With r2SCAN+rVV10, we obtain for half-Heusler LiGaSn a net magnetic moment μ of 0.0 μB per atom.
With DFT-r2SCAN, we obtain for Ba2Zr7O16 [R-3] a net magnetic moment μ of 0.0 μB per atom.
With rev-vdW-DF2, we obtain for Sr2IrZn [R3m] a net magnetic moment μ of 0.0 μB per atom.
Calculations on KAgSe [P4/nmm] with r2SCAN+rVV10 yield a net magnetic moment μ of 0.0 μB per atom.
Calculations on α″-cadmium arsenide with r2SCAN+rVV10 yield a net magnetic moment μ of 0.0 μB per atom.
With rev-vdW-DF2, we obtain for MgAl2Se4 [R-3m] a net magnetic moment μ of 0.0 μB per atom.
Calculations on AsPO5 [P2_12_12_1] with DFT-HSE06 yield a net magnetic moment μ of 0.0 μB per atom.
With DFT-r2SCAN, we obtain for Pr2CdSi2 [P4/mbm] (remark: 4f moments left out) a net magnetic moment μ of 0.0 μB per atom.
Calculations on Ti4AlGe7 [I-4m2] with r2SCAN+rVV10 yield a net magnetic moment μ of 0.0 μB per atom.
With r2SCAN+rVV10, we obtain for Cu2BeGeSe4 [I-42m] a net magnetic moment μ of 0.0 μB per atom.
With DFT-r2SCAN, we obtain for cesium stannate (Cs2SnO3) [Cmcm] a net magnetic moment μ of 0.0 μB per atom.
With r2SCAN+U, we obtain for Ca24BiCo5O36 [P-3] (remark: the magnetic order is undecided) a net magnetic moment μ of 0.0 μB per atom.
Calculations on Sr2Pd4In3 [Cmce] with DFT-r2SCAN yield a net magnetic moment μ of 0.0 μB per atom.
Calculations on MgCdZn2S4 [I-4] with r2SCAN+rVV10 yield a net magnetic moment μ of 0.0 μB per atom.
Calculations on Ba3Ta4O12 [Im-3m] with DFT-HSE06 yield a net magnetic moment μ of 0.0 μB per atom.
With DFT-r2SCAN, we obtain for chalcopyrite NaPN2 [I-42d] a net magnetic moment μ of 0.0 μB per atom.
With DFT-r2SCAN, we obtain for Zr4CoCu3 [Pmm2] a net magnetic moment μ of 0.0 μB per atom.
With DFT-r2SCAN, we obtain for BiV47N24 [Cm] a net magnetic moment μ of 0.0 μB per atom.
Calculations on Li4Zr3S8 [P4_132] with DFT-r2SCAN yield a net magnetic moment μ of 0.0 μB per atom.
Calculations on YPd2In [Fm-3m] with DFT-r2SCAN yield a net magnetic moment μ of 0.0 μB per atom.
With DFT-r2SCAN, we obtain for Zn15TcO16 [Cm] (remark: the magnetic order is undecided) a net magnetic moment μ of 0.0 μB per atom.
With r2SCAN+U, we obtain for NaV4O8 [Cm] a net magnetic moment μ of 0.4 μB per atom.
Calculations on Fe3NiP2 [Pmc2_1] with DFT-r2SCAN (remark: the magnetic order is undecided) yield a net magnetic moment μ of 0.7 μB per atom.
With DFT-r2SCAN, we obtain for ordered NaBr0.2Cl0.8 [R-3m] a net magnetic moment μ of 0.0 μB per atom.
With revTPSS, we obtain for Sc3Ru2Zn [P4/mmm] a net magnetic moment μ of 0.0 μB per atom.
With DFT-r2SCAN, we obtain for Li2IrGa [F-43m] a net magnetic moment μ of 0.0 μB per atom.
Calculations on Ba2Ga3Ge [Fmmm] with DFT-r2SCAN yield a net magnetic moment μ of 0.0 μB per atom.
With DFT-r2SCAN, we obtain for Hf8Ti15RuO48 [P1] (remark: the magnetic order is undecided) a net magnetic moment μ of 0.0 μB per atom.
Calculations on YAl [Cmcm] with DFT-r2SCAN yield a net magnetic moment μ of 0.1 μB per atom.
Calculations on Bi2AsS2 [P-1] with rev-vdW-DF2 yield a net magnetic moment μ of 0.0 μB per atom.
With r2SCAN+rVV10, we obtain for CuBe2GaSe4 [I-42m] a net magnetic moment μ of 0.0 μB per atom.
Calculations on Li12MgFe3(HPO4)4(PO4)4 [P-1] with r2SCAN+U (remark: the magnetic order is undecided) yield a net magnetic moment μ of 0.1 μB per atom.